First-principles data

* amorphous InGaZnO_x (In/Ga/Zn molar ratio 3/2/1), In atom (bonded to 5 O and 1 H; to 5 O without the defect; 1.93 Å from the defect) at interstitial H (charge -1; as H on metal; nearest metals In at 1.8 Å, In at 1.9 Å, Ga at 2.9 Å, Ga at 3.0 Å and Ga at 3.1 Å): HSE06 on r2SCAN geometries (remark: such values missed their lab check, which had only other elements; a learned potential made the glass; usually not the lowest form at this charge; includes a lasting rearrangement of the glass) nuclear quadrupole interaction constant C_Q(¹¹⁵In) 209 MHz
* amorphous InGaZnO_x (In/Ga/Zn molar ratio 10/1/1), In atom (bonded to 4 O; 3.79 Å from the defect) at interstitial H (charge +1; as a hydroxyl; nearest metals In at 2.4 Å, In at 2.6 Å, In at 2.7 Å, In at 2.8 Å and In at 3.1 Å): r²SCAN (remark: such values missed their lab check, which had only other elements; a learned potential made the glass) nuclear quadrupole interaction constant C_Q(¹¹⁵In) -216 MHz, asymmetry parameter of the nuclear quadrupole interaction 0.70
* amorphous In-Ga-Zn oxide (In:Ga:Zn = 3:1:1), In atom (bonded to 5 O; 3.66 Å from the defect) at an O vacancy holding two H (charge 0; as two H on metals; the missing O was bonded to 3 In and 1 Zn; nearest metals In at 2.1 Å, In at 2.1 Å, Zn at 2.3 Å, In at 2.5 Å and Zn at 2.9 Å): HSE06 on r2SCAN geometries (remark: such values missed their lab check, which had only other elements; a learned potential made the glass) nuclear quadrupole interaction constant C_Q(¹¹⁵In) 211 MHz
* amorphous In2O3, In atom (bonded to 6 O; 2.74 Å from the defect) at two interstitial H from a split H2 (charge 0; as one H on metal and a hydroxyl; the metals nearest to either H are In at 1.7 Å, In at 2.7 Å, In at 2.8 Å, In at 2.9 Å and In at 3.2 Å): LAK on r2SCAN geometries (remark: such values missed their lab check, which had only other elements; a learned potential made the glass; includes a lasting rearrangement of the glass) nuclear quadrupole interaction constant C_Q(¹¹⁵In) 237 MHz
* amorphous In-Ga oxide (In:Ga = 2:1), In atom (bonded to 6 O; to 7 O without the defect; 3.15 Å from the defect) at interstitial H (charge -1; as a hydroxyl; nearest metals Ga at 2.4 Å, In at 2.6 Å, Ga at 2.8 Å, In at 3.0 Å and In at 3.1 Å): r²SCAN (remark: such values missed their lab check, which had only other elements; a learned potential made the glass; metals trap two of the electrons, and in HSE06 such forms are almost never as stable as charge +1) nuclear quadrupole interaction constant C_Q(¹¹⁵In) 312 MHz, asymmetry parameter of the nuclear quadrupole interaction 0.34
* amorphous In-Zn oxide (In:Zn = 5:1), In atom (bonded to 6 O; 3.56 Å from the defect) at an O vacancy holding two H (charge +2; as one H on metal and a hydroxyl; the missing O was bonded to 3 In; nearest metals In at 2.0 Å, In at 2.1 Å, In at 2.3 Å, Zn at 3.4 Å and In at 3.6 Å): r²SCAN (remark: such values missed their lab check, which had only other elements; a learned potential made the glass) nuclear quadrupole interaction constant C_Q(¹¹⁵In) -283 MHz, asymmetry parameter of the nuclear quadrupole interaction 0.86
* amorphous indium-gallium oxide (3:1 In:Ga), In atom (bonded to 6 O; to 5 O without the defect; 3.68 Å from the defect) at an O vacancy holding one H (charge -1; as H on metal; the missing O was bonded to 3 In and 1 Ga; nearest metals Ga at 1.7 Å, In at 1.9 Å, In at 2.4 Å, In at 2.5 Å and In at 3.6 Å): r²SCAN (remark: such values missed their lab check, which had only other elements; a learned potential made the glass; it may ionize in a larger cell; metals trap two of the electrons, and in HSE06 such forms are almost never as stable as charge +1) nuclear quadrupole interaction constant C_Q(¹¹⁵In) 279 MHz, asymmetry parameter of the nuclear quadrupole interaction 0.50
* amorphous InGaZnO_x (In/Ga/Zn molar ratio 2/3/1), In atom (with a share of the trapped electrons; neighbours O at 2.09, 2.24, 2.32, 2.36 and 2.43 Å; nearest metal Ga at 2.66 Å; 1.85 Å from the defect) at an O vacancy (charge 0; the missing O was bonded to 2 In and 2 Ga; nearest metals Ga at 1.6 Å, In at 1.8 Å, In at 2.5 Å, Ga at 2.8 Å and Zn at 2.9 Å): LAK on r2SCAN geometries (remark: such values missed their lab check, which had only other elements; a learned potential made the glass) nuclear quadrupole interaction constant C_Q(¹¹⁵In) -325 MHz, asymmetry parameter of the nuclear quadrupole interaction 0.49
* amorphous indium-gallium oxide (1:1 In:Ga), In atom (bonded to 6 O at 2.08 to 2.39 Å), sample 8, generated by quenching, no defect introduced: r2SCAN with semicore states (remark: such values missed their lab check, which had only other elements; a learned potential made the glass) nuclear quadrupole interaction constant C_Q(¹¹⁵In) 282 MHz
* amorphous In-Zn oxide (In:Zn = 1:2), In atom (bonded to 5 O and 1 H; to 6 O without the defect; 2.10 Å from the defect) at an O vacancy holding two H (charge 0; as two H on metals; the missing O was bonded to 1 In and 3 Zn; nearest metals Zn at 1.9 Å, Zn at 2.0 Å, In at 2.1 Å, Zn at 2.7 Å and Zn at 2.9 Å): HSE06 on r2SCAN geometries (remark: such values missed their lab check, which had only other elements; a learned potential made the glass) nuclear quadrupole interaction constant C_Q(¹¹⁵In) 156 MHz
* amorphous InGaZnO4 of low density (5.24 g/cm³), In atom (bonded to 6 O; 3.64 Å from the defect) at an O vacancy with one H 3.1 Å away (charge -1; as H on metal; the missing O was bonded to 1 In, 2 Ga and 1 Zn; the metals nearest to the vacant site are Zn at 1.6 Å, In at 2.0 Å, Ga at 2.3 Å, In at 3.2 Å and Ga at 3.4 Å): HSE06 on r2SCAN geometries (remark: such values missed their lab check, which had only other elements; a learned potential made the glass; it may ionize in a larger cell; metals trap two of the electrons, and in HSE06 such forms are almost never as stable as charge +1) nuclear quadrupole interaction constant C_Q(¹¹⁵In) 283 MHz
* amorphous indium-zinc oxide (2:1 In:Zn), In atom (bonded to 5 O; to 6 O without the defect; 2.83 Å from the defect) at interstitial H (charge +1; as a hydroxyl; nearest metals Zn at 2.4 Å, In at 2.6 Å, In at 2.8 Å, In at 2.9 Å and In at 3.0 Å): HSE06 on r2SCAN geometries (remark: such values missed their lab check, which had only other elements; a learned potential made the glass; the structure isn't a minimum in HSE06) nuclear quadrupole interaction constant C_Q(¹¹⁵In) -68 MHz
* amorphous InGaZnO_x (In/Ga/Zn molar ratio 4/1/1), In atom (neighbours O at 2.04, 2.04, 2.07, 2.33 and 2.48 Å; nearest metal In at 3.25 Å; 2.59 Å from the defect) at an O vacancy (charge +2; the missing O was bonded to 4 In; nearest metals In at 2.0 Å, In at 2.6 Å, In at 2.6 Å, In at 2.7 Å and In at 3.6 Å): r²SCAN (remark: such values missed their lab check, which had only other elements; a learned potential made the glass; includes a lasting rearrangement of the glass) nuclear quadrupole interaction constant C_Q(¹¹⁵In) 318 MHz, asymmetry parameter of the nuclear quadrupole interaction 0.61
* amorphous InGaZnO_x (In/Ga/Zn molar ratio 1/2/1), In atom (bonded to 4 O; to 5 O without the defect; 2.75 Å from the defect) at an O vacancy (charge +2; the missing O was bonded to 1 In, 1 Ga and 1 Zn; nearest metals Zn at 2.5 Å, In at 2.8 Å, Ga at 2.9 Å, Ga at 3.2 Å and Zn at 3.3 Å): HSE06 on r2SCAN geometries (remark: such values missed their lab check, which had only other elements; a learned potential made the glass) nuclear quadrupole interaction constant C_Q(¹¹⁵In) -284 MHz
* amorphous indium-gallium oxide (1:5 In:Ga), In atom (bonded to 4 O at 2.02 to 2.08 Å), sample 8, generated by quenching, no defect introduced: LAK on r2SCAN geometries (remark: such values missed their lab check, which had only other elements; a learned potential made the glass) nuclear quadrupole interaction constant C_Q(¹¹⁵In) 228 MHz
* amorphous InGaZnO_x (In/Ga/Zn molar ratio 2/1/3), In atom (bonded to 5 O and 1 H; to 6 O without the defect; 2.31 Å from the defect) at an O vacancy holding one H (charge +1; as H on metal; the missing O was bonded to 3 In and 1 Zn; nearest metals In at 2.0 Å, Zn at 2.3 Å, In at 2.4 Å, In at 2.5 Å and Zn at 2.8 Å): HSE06 on r2SCAN geometries (remark: such values missed their lab check, which had only other elements; a learned potential made the glass) nuclear quadrupole interaction constant C_Q(¹¹⁵In) 185 MHz